Simulation summary

Task: estimate the r2SCAN result for B2 NiAl.
Answer: bulk modulus 185 GPa
In experiments on it, the bulk modulus is 166 GPa.

Q: What does PET-MAD-S 1.6+D3(BJ) (machine-learned potential) give for BaSr3F8 (R-3m)?
A: The bulk modulus is 71 GPa.

Q: What does PET-OMat-S (machine-learned potential) give for PbFe2SnO6 (P4/mmm)?
A: The bulk modulus is 141 GPa.

Q: What does revPBE give for inverse perovskite Ba3PbO (Pm-3m)?
A: The bulk modulus is 32 GPa.

Q: What does r2SCAN+D3(BJ) give for chalcopyrite MgSiAs2?
A: The bulk modulus is 69 GPa.

Q: What does SevenNet-0 (machine-learned potential) give for Mg3SeTe2 (Imm2)?
A: The bulk modulus is 38 GPa.

Q: What does rVV10 give for Al4TeSeS2 (P3m1) (on the lattice of Ga4TeSeS2)?
A: The bulk modulus is 34 GPa.

Q: What does PBE give for BaZn (Pm-3m)?
A: The bulk modulus is 21 GPa.

Q: What does PBEsol give for L12 PdPt3?
A: The bulk modulus is 270 GPa.

Q: What does MACE-MPA-0 (machine-learned potential) give for CeLaZn4 (Imm2)?
A: The bulk modulus is 48 GPa.

Task: estimate the MACE-MPA-0 (machine-learned potential) result for TiScO3 (R3c).
Answer: bulk modulus 184 GPa

Task: estimate the PET-OMat-S (machine-learned potential) result for Sr2AgAuSb2 (P-6m2).
Answer: bulk modulus 45 GPa

Q: What does PBE give for W?
A: The bulk modulus is 307 GPa.
Experimentally, it has a bulk modulus of 312 GPa.

Q: What does PET-OMAD-S (machine-learned potential) give for HfMoSi4 (Cmme)?
A: The bulk modulus is 160 GPa.

Task: estimate the MEAM (force field) result for MnFe2 (C2/m).
Answer: bulk modulus 147 GPa

Q: What does LDA give for hexagonal MoSi2?
A: The bulk modulus is 227 GPa.
Experiment gives MoSi2 (tetragonal, I4/mmm) a bulk modulus of 191.8 GPa (about 95% dense, 5.991 g/cc).